Computed values

formula  functional  remark  result  experiment
VP (10-10) on a Zr2N2S (0001) substrate  r2SCAN+rVV10 with HSE06 band edges  this method failed a lab check: a barrier's change between two metals on one substrate  electron Schottky barrier 0.07 eV; hole Schottky barrier 1.36 eV  -
ZrB12/3C-SiC (001) contact  r2SCAN with HSE06 band edges  this method failed its lab check  electron Schottky barrier 0.53 eV; hole Schottky barrier 1.69 eV  -
TiAl (101) on an Y3TaO7 (110) substrate  r2SCAN+rVV10 with HSE06 band edges  this method failed a lab check: a barrier's change between two metals on one substrate  electron Schottky barrier 0.42 eV; hole Schottky barrier 4.64 eV  -
CuPd (110) coating on MgO (001)  r2SCAN+rVV10 with HSE06 band edges  -  electron Schottky barrier 3.74 eV  -
monolayer phosphorene on PtTe2  r2SCAN+rVV10 with HSE06 band edges  this method failed a lab check: a barrier's change between two contacts, against spectra  electron Schottky barrier 0.533 eV; hole Schottky barrier 0.985 eV  -
P63/mmc Zr(10-10) on Imma Zn2SnO4(101) [spinel (111)]  r2SCAN+rVV10 with HSE06 band edges  this method failed a lab check: a barrier's change between two metals on one substrate  electron Schottky barrier -0.50 eV; hole Schottky barrier 3.31 eV  -
monolayer SnSe2 supported on Mg (10-10)  r2SCAN+rVV10 with HSE06 band edges  the sheet didn't stay whole; this method failed a lab check: a barrier's change between two contacts, against spectra  electron Schottky barrier -0.293 eV; hole Schottky barrier 1.728 eV  -
VNi3 (112) on a rhombohedral Ga2O3 (0001) substrate  r2SCAN+rVV10 with HSE06 band edges  this method failed a lab check: a barrier's change between two metals on one substrate  electron Schottky barrier 1.16 eV; hole Schottky barrier 3.48 eV  -
TiH2/SiGe (110) contact  r2SCAN with HSE06 band edges  this method failed its lab check  electron Schottky barrier 0.55 eV; hole Schottky barrier 0.48 eV  -
TaIr3/Si (110) contact  r2SCAN with HSE06 band edges  this method failed its lab check  electron Schottky barrier 0.66 eV; hole Schottky barrier 0.45 eV  -
LaPt2/GaN (0001) contact  r2SCAN with HSE06 band edges  this method failed its lab check  electron Schottky barrier 1.10 eV; hole Schottky barrier 2.05 eV  -
TaSi2 on GaAs(110)  r2SCAN with HSE06 band edges  this method failed a lab check: a barrier's change between two contacts on one III–V crystal; this method failed a lab check: a barrier's change between two nitrides or other such compounds on Si or Ge  electron Schottky barrier 0.73 eV; hole Schottky barrier 0.50 eV  TaSi2 on GaAs: Schottky barrier for electrons 0.78 eV (crystallized silicide, annealed 800 C 20 min)
monolayer h-BN supported on Co (0001)  r2SCAN+rVV10 with HSE06 band edges  -  electron Schottky barrier 2.022 eV; hole Schottky barrier 3.599 eV  -
In (101) on a TlInS2 (0001) substrate  r2SCAN+rVV10 with HSE06 band edges  this method failed a lab check: a barrier's change between two metals on one substrate  electron Schottky barrier 0.16 eV; hole Schottky barrier 0.63 eV  -
Sb/Cd2SeTe (110) contact  r2SCAN with HSE06 band edges  this method failed a lab check: a barrier's change between two contacts on one III–V crystal; this method failed a lab check: a barrier's change between two nitrides or other such compounds on Si or Ge  electron Schottky barrier 0.12 eV; hole Schottky barrier 0.98 eV  -
Mo3Os/Si (001) contact  r2SCAN with HSE06 band edges  this method failed its lab check  electron Schottky barrier 0.64 eV; hole Schottky barrier 0.47 eV  -